{"formula": "PbO", "case": "freestanding sheet", "xc": "WC", "ionization energy [eV]": 4.70}
{"formula": "HfZrSn2S8", "case": "sheet", "xc": "r2SCAN", "ionization energy [eV]": 6.85}
{"formula": "TiPt₂S₂Se₄", "case": "freestanding sheet, uniaxial ε = +2% along the shortest lattice translation", "xc": "HSE06", "remark": "doubtful", "ionization energy [eV]": 6.21}
{"formula": "GeBi₂Se₂Te₂", "case": "freestanding sheet", "xc": "RPBE", "remark": "doubtful", "ionization energy [eV]": 4.74}
{"formula": "MoW2S3Se3", "case": "sheet", "xc": "rVV10", "remark": "doubtful", "ionization energy [eV]": 5.96}
{"formula": "B₂PN", "case": "freestanding sheet", "xc": "PBE", "ionization energy [eV]": 4.91}
{"formula": "ZrPtSe₄", "case": "freestanding sheet", "xc": "MS2", "ionization energy [eV]": 5.16}
{"formula": "GaTe", "case": "freestanding sheet", "xc": "HSE06@PBE", "ionization energy [eV]": 5.67}
{"formula": "BP", "case": "freestanding sheet", "xc": "PBEsol", "ionization energy [eV]": 5.16}
{"formula": "Sn₂STe", "case": "freestanding sheet, in-plane strain: +4%, biaxial", "xc": "LAK", "ionization energy [eV]": 4.53}
{"formula": "SnGeRhVS₆", "case": "freestanding sheet", "xc": "PBE", "remark": "doubtful", "ionization energy [eV]": 4.30}
{"formula": "InGaS₂", "case": "freestanding sheet, in-plane strain: +1%, biaxial", "xc": "RPBE", "remark": "doubtful", "ionization energy [eV]": 6.21}
{"formula": "InGaTe₂", "case": "freestanding sheet", "xc": "PBE", "remark": "doubtful", "ionization energy [eV]": 5.40}
{"formula": "WPCl", "case": "sheet, +4% biaxial strain in its plane", "xc": "HSE06@PBE", "remark": "doubtful", "ionization energy [eV]": 6.37}
{"formula": "BiSbTe3", "case": "sheet, +0.75% biaxial strain in its plane", "xc": "PBEsol", "ionization energy [eV]": 5.21}
{"formula": "ZrS₂", "case": "freestanding sheet", "xc": "HSE06@PBE", "ionization energy [eV]": 7.01}
{"formula": "Mo₂SeTe₃", "case": "freestanding sheet, uniaxial ε = -0.5% along the shortest lattice translation", "xc": "r2SCAN", "remark": "doubtful", "ionization energy [eV]": 5.27}
{"formula": "W₄S₃O₅", "case": "freestanding sheet", "xc": "r2SCAN", "remark": "doubtful", "ionization energy [eV]": 5.41}
{"formula": "KI", "case": "sheet", "xc": "PW91", "ionization energy [eV]": 5.86}
{"formula": "MoSe₂", "case": "freestanding sheet", "xc": "HSE06", "ionization energy [eV]": 5.73}
{"formula": "SnSc₂Se₄", "case": "freestanding sheet", "xc": "r2SCAN", "remark": "doubtful", "ionization energy [eV]": 6.19}
{"formula": "HfTiS4", "case": "sheet", "xc": "HSE06", "ionization energy [eV]": 6.63}
{"formula": "GeSe", "case": "sheet, on the lattice of GeS", "xc": "PBEsol", "ionization energy [eV]": 3.64}
{"formula": "ScSbSeTe₂", "case": "freestanding sheet", "xc": "HSE06", "ionization energy [eV]": 5.67}
{"formula": "Hf₂TiS₆", "case": "freestanding sheet", "xc": "LDA", "ionization energy [eV]": 6.21}
{"formula": "GeSb₂Se₄", "case": "freestanding sheet", "xc": "r2SCAN+rVV10", "remark": "doubtful", "ionization energy [eV]": 5.83}
{"formula": "Bi₂Te₃", "case": "freestanding sheet, in-plane strain: +2.25%, biaxial", "xc": "LDA", "ionization energy [eV]": 5.72}
{"formula": "HfTiS₆", "case": "freestanding sheet, in-plane strain: -2%, biaxial", "xc": "PBEsol", "remark": "doubtful", "ionization energy [eV]": 5.51}
{"formula": "MnBr₂", "case": "freestanding sheet", "xc": "PBEsol", "remark": "not the ground state", "ionization energy [eV]": 5.77}
{"formula": "GaSbSe₂Te", "case": "freestanding sheet", "xc": "HSE06", "remark": "doubtful", "ionization energy [eV]": 5.13}
{"formula": "In₄Se₃S", "case": "freestanding sheet, in-plane strain: +0.8%, biaxial", "xc": "PBE", "remark": "doubtful", "ionization energy [eV]": 5.94}
{"formula": "MoTe2", "case": "sheet", "xc": "RPBE", "ionization energy [eV]": 4.70}